Within rev-vdW-DF2, the reaction Ir(cod)(Cp)* → Ir(cod)* + (Cp)* on Ir(211) precovered with 7.7 O per nm² (1.82 nm² cell, cod: 1,5-cyclooctadiene) (remark: this method missed its lab check on clean surfaces' barriers; DFT didn't follow the whole path) is found to have an activation barrier from the adsorbed reactant of 0.96 eV.
Within RPBE//rev-vdW-DF2, the surface reaction Cu(hfac)(cod)* -> Cu(cyclo[CH2CH2CHCHCH2CHCHCH])(hfac)* + H* over the Al-terminated (001) surface of θ-phase CuAl2 precovered with 3.8 C2H5 per nm² (1.83 nm² cell, cod: 1,5-cyclooctadiene, hfac: hexafluoroacetylacetonate) (remark: the layer rearranges into a higher form than its reference, and a lower one may exist; an adsorbed state may be short-lived; it may split as it lands; the surface itself rearranges; the reactant is unbound in this method, so this means little) is found to have an activation barrier from the adsorbed reactant of 1.43 eV.
Within r²SCAN+rVV10//rev-vdW-DF2, the reaction SiH4* → SiH3* + H* on Si-terminated TaSi2(10-12) precovered with 7.9 CH3O per nm² (1.53 nm² cell) (remark: the same calculation in rev-vdW-DF2 missed its lab check on clean surfaces' barriers; the surface itself rearranges; the layer rearranges into a lower form than its reference; an adsorbed state may be short-lived; it may split as it lands; the layer has a lower arrangement that the search missed; counts from the reactant's rearranged layer; the top may be too high, as its layer is in a higher form than the reactant's; the search may have missed a lower arrangement of the layer; may include a further rebuilding of the surface) is found to have an activation barrier from the adsorbed reactant of 0.11 eV.
the reaction N2H4* → 2 NH2* on Rh(211) precovered with 1.7 hfac per nm² (1.78 nm² cell, hfac: hexafluoroacetylacetonate) was studied in rev-vdW-DF2 (remark: this method missed its lab check on clean surfaces' barriers; the layer rearranges into a higher form than its reference, and a lower one may exist; the layer has a lower arrangement that the search missed; the search may have missed a lower arrangement of the layer), where its activation barrier from the adsorbed reactant equals 0.58 eV.
the reaction Ta(NH3)Cp2* → TaCp2* + NH3* on N-terminated ε-TaN(10-11) was studied in r²SCAN+rVV10//rev-vdW-DF2 (remark: the same calculation in rev-vdW-DF2 missed its lab check), where its activation barrier from the adsorbed reactant equals 0.82 eV.
Within optB88-vdW//rev-vdW-DF2, the reaction Al(acac)I2* → AlI2* + acac* on Al/Cu-terminated η2-CuAl(001) (axes b < c < a) (acac: acetylacetonate) (remark: the same calculation in rev-vdW-DF2 missed its lab check) is found to have an activation barrier from the adsorbed reactant of 0.84 eV and an energy of the transition state relative to the gas-phase reactant of -1.75 eV.
Within RPBE//rev-vdW-DF2, the reaction Al(CH2CHCH2)(N(CH3)2)* → Al(N(CH3)2)* + CH2CHCH2* on Al-terminated Ni2Al3(10-11) (remark: the barrier may be too low, as DFT didn't follow the whole path) is found to have an activation barrier from the adsorbed reactant of 0.91 eV.
Within optB88-vdW//rev-vdW-DF2, the reaction Ni(iPr-dad)2* → Ni(CH3CH(CH3)NCHCHNC(CH3)CH3)(iPr-dad)* + H* on Al/Ni-terminated NiAl(110) precovered with 0.6 iPr-dad per nm² (1.64 nm² cell, iPr-dad: 1,4-diisopropyl-1,4-diazabutadiene) (remark: the same calculation in rev-vdW-DF2 missed its lab check on clean surfaces' barriers) is found to have an activation barrier from the adsorbed reactant of 0.83 eV and an energy of the transition state less that on the clean surface, both relative to the gas of 0.03 eV.
SiHCH3* decomposition to CH3* and SiH* over the Si-terminated (210) facet of HfSi (lattice parameters ordered b < c < a) was studied in optB88-vdW//rev-vdW-DF2 (remark: the same calculation in rev-vdW-DF2 missed its lab check), where its activation barrier from the adsorbed reactant equals 1.05 eV.
the reaction Ti(CH3CH(CH2)O)* → Ti* + CH3CH(CH2)O* on Si/Ti-terminated Ti5Si3(0001) was studied in rev-vdW-DF2 (remark: this method missed its lab check; the barrier may be too low, as DFT didn't follow the whole path), where its activation barrier from the adsorbed reactant equals 1.36 eV.
SiH2Cl2* dissociation to SiH2Cl* + Cl* on the (111) face of Si-terminated NiSi2 carrying 5.2 CH2CHCH2 per nm² (1.15 nm² cell) was studied in rev-vdW-DF2 (remark: this method missed its lab check on clean surfaces' barriers; the surface itself rearranges; the layer has a lower arrangement that the search missed; the layer rearranges into a higher form than its reference, and a lower one may exist; the search may have missed a lower arrangement of the layer; the barrier may be too low, as DFT didn't follow the whole path), where its activation barrier from the adsorbed reactant equals 1.64 eV and its reverse activation barrier from the separately adsorbed products equals 2.10 eV.
Within optB88-vdW//rev-vdW-DF2, the reaction Co(iPr-amd)2* → Co(iPr-amd)* + iPr-amd* on Si-terminated CoSi2(111) precovered with 5.4 Cl per nm² (1.49 nm² cell, iPr-amd: N,N'-diisopropylacetamidinate) (remark: the same calculation in rev-vdW-DF2 missed its lab check on clean surfaces' barriers; includes a transfer of charge that depends on the cell, and is probably overstated; a lower path may have been missed) is found to have an activation barrier from the adsorbed reactant of 2.31 eV.
the reaction MoH2Cp2* → MoH2(cyclo[CCHCHCHCH])(Cp)* + H* on Si-terminated tetragonal MoSi2(112) precovered with 3.0 (Cp) per nm² (1.65 nm² cell) was studied in RPBE//rev-vdW-DF2 (remark: the search may have missed a lower arrangement of the layer; the reactant is unbound in this method, so this means little), where its activation barrier from the adsorbed reactant equals 1.60 eV.
the reaction Co(CO)4* → Co(CO)3* + CO* on Co/Si-terminated CoSi(100) precovered with 3.4 CO per nm² (1.17 nm² cell) was studied in rev-vdW-DF2 (remark: this method missed its lab check on clean surfaces' barriers; it may split as it lands; only an estimate, as no saddle converged), where its activation barrier from the adsorbed reactant equals 0.09 eV.
α-H elimination from adsorbed CpRu(CO)2(C2H5) to CpRu(CO)2(CHCH3)* + H* on Ru(0001) precovered with 7.5 NH/nm² (1.59 nm² cell) was studied in optB88-vdW//rev-vdW-DF2 (remark: the same calculation in rev-vdW-DF2 missed its lab check on clean surfaces' barriers; the layer has a lower arrangement that the search missed; only an estimate, as no saddle converged), where its activation barrier from the adsorbed reactant equals 0.82 eV, its energy of the transition state relative to the gas-phase reactant equals -1.08 eV and its energy of the transition state less that on the clean surface, both relative to the gas equals 1.21 eV.
the reaction Hf(N(CH3)2)(NH3)(Cp)* → Hf(NH3)(Cp)* + N(CH3)2* on Hf/N-terminated HfN(100) was studied in optB88-vdW//rev-vdW-DF2 (remark: the same calculation in rev-vdW-DF2 missed its lab check), where its activation barrier from the adsorbed reactant equals 1.04 eV.
the reaction PtF6* → PtF5* + F* on Si-terminated PtSi(011) (axes b < a < c) precovered with 2.5 H per nm² (1.58 nm² cell) was studied in optB88-vdW//rev-vdW-DF2 (remark: the same calculation in rev-vdW-DF2 missed its lab check on clean surfaces' barriers; it may split as it lands; further bonds break past the saddle), where its activation barrier from the adsorbed reactant equals 0.05 eV.
the reaction MoO2Br2* → MoO2Br* + Br* on Mo(321) precovered with 7.2 CH3 per nm² (1.11 nm² cell) was studied in rev-vdW-DF2 (remark: this method missed its lab check on clean surfaces' barriers; the layer rearranges into a higher form than its reference, and a lower one may exist; the search may have missed a lower arrangement of the layer; further bonds break past the saddle), where its activation barrier from the adsorbed reactant equals 0.71 eV and its energy of the transition state relative to the gas-phase reactant equals -2.93 eV.
the elementary step cyclo[CH(SiI2)CHCHCHCH]_ads → cyclo[CH(SiI)CHCHCHCH]_ads + I_ads at the Si-terminated Mo5Si3(110) surface was studied in rev-vdW-DF2 (remark: this method missed its lab check; only an estimate, as no saddle converged), where its activation barrier from the adsorbed reactant equals 0.22 eV.
cleavage of AlFI3* into AlI3* + F* on a D0₂₃ ZrAl3(110) slab terminated by Al was studied in RPBE//rev-vdW-DF2 (remark: DFT didn't follow the whole path), where its activation barrier from the adsorbed reactant equals 0.83 eV.
the reaction Si(CH3)(N(C(CH3)(NCH3))(CH3))* → Me-amd* + SiCH3* on Co(0001) (Me-amd: N,N'-dimethylacetamidinate) was studied in RPBE//rev-vdW-DF2, where its activation barrier from the adsorbed reactant equals 0.23 eV.
Within optB88-vdW//rev-vdW-DF2, dissociation of adsorbed SiH2Cl2 into SiHCl2* and H* on Ni-terminated δ-Ni2Si(100) (lattice parameters b < a < c) bearing 13.4 Si atoms per nm² (1.05 nm² cell) (remark: the same calculation in rev-vdW-DF2 missed its lab check on clean surfaces' barriers; the surface itself rearranges) is found to have an activation barrier from the adsorbed reactant of 0.69 eV, a reverse activation barrier from the separately adsorbed products of 1.92 eV and an energy of the transition state relative to the gas-phase reactant of 0.18 eV.
the dissociation of adsorbed RuHCl(CO)3 into adsorbed RuCl(CO)3 and H on the Al/Ru-terminated RuAl(110) surface was studied in r²SCAN+rVV10//rev-vdW-DF2 (remark: the same calculation in rev-vdW-DF2 missed its lab check; the slab's lower magnetic state isn't used), where its activation barrier from the adsorbed reactant equals 0.18 eV.
Within optB88-vdW//rev-vdW-DF2, the dissociation SiH2Cl2* → SiHCl2* + H* on the mixed Ru/Si-terminated RuSi(110) surface (CsCl structure) precovered with 3.1 PF3 per nm² (0.97 nm² cell) (remark: the same calculation in rev-vdW-DF2 missed its lab check on clean surfaces' barriers; it may split as it lands) is found to have an activation barrier from the adsorbed reactant of 0.23 eV.
the reaction SiHCl3* → SiHCl2* + Cl* on Si-terminated Mo3Si(110) precovered with 5.9 I per nm² (1.35 nm² cell) was studied in optB88-vdW//rev-vdW-DF2 (remark: the same calculation in rev-vdW-DF2 missed its lab check on clean surfaces' barriers; the layer rearranges into a higher form than its reference, and a lower one may exist; only an estimate, as no saddle converged), where its activation barrier from the adsorbed reactant equals 2.07 eV and its energy of the transition state relative to the gas-phase reactant equals 1.66 eV.
CCCHCC* → CCCCC* + H* on I-precovered Al/Co-terminated CoAl(110) (3.3 I/nm²) (0.91 nm² cell) was studied in r²SCAN+rVV10//rev-vdW-DF2 (remark: the same calculation in rev-vdW-DF2 missed its lab check on clean surfaces' barriers; the slab's lower magnetic state isn't used), where its activation barrier from the adsorbed reactant equals 2.30 eV, its reverse activation barrier from the separately adsorbed products equals 1.80 eV and its energy of the transition state less that on the clean surface, both relative to the gas equals 1.60 eV.
the surface reaction Mo(PF3)4(ads) → Mo(PF3)3(ads) + PF3(ads) on Mo/N-terminated β-Mo2N(001) was studied in r²SCAN+rVV10//rev-vdW-DF2 (remark: the same calculation in rev-vdW-DF2 missed its lab check), where its activation barrier from the adsorbed reactant equals 0.11 eV.
Within r²SCAN+rVV10//rev-vdW-DF2, the reaction Ti(N(CH3)2)2(NH2)(Cp)* → Ti(HN(CH3)2)(N(CH3)2)Cp(NH)* on N/Ti-terminated TiN(100) (remark: the same calculation in rev-vdW-DF2 missed its lab check; further bonds break past the saddle) is found to have an activation barrier from the adsorbed reactant of 1.70 eV.
Within optB88-vdW//rev-vdW-DF2, the reaction H2* → 2 H* on Al-terminated Al3Ti(110) precovered with 17.1 Al per nm² (1.4 nm² cell) (remark: the same calculation in rev-vdW-DF2 missed its lab check on clean surfaces' barriers; DFT didn't follow the whole path) is found to have an activation barrier from the adsorbed reactant of 1.01 eV, a reverse activation barrier from the separately adsorbed products of 0.85 eV and an energy of the transition state relative to the gas-phase reactant of 0.95 eV.
the reaction CO* → C* + O* on Si/Ti-terminated C54-TiSi2(131) (axes a < b < c) was studied in optB88-vdW//rev-vdW-DF2 (remark: the same calculation in rev-vdW-DF2 missed its lab check), where its activation barrier from the adsorbed reactant equals 0.88 eV and its energy of the transition state relative to the gas-phase reactant equals -0.93 eV.
the decomposition of surface-bound CH3OH to surface-bound CH2OH and H on Si-terminated ZrSi2(021) (c < a < b) was studied in RPBE//rev-vdW-DF2, where its activation barrier from the adsorbed reactant equals 1.68 eV and its energy of the transition state relative to the gas-phase reactant equals 1.50 eV.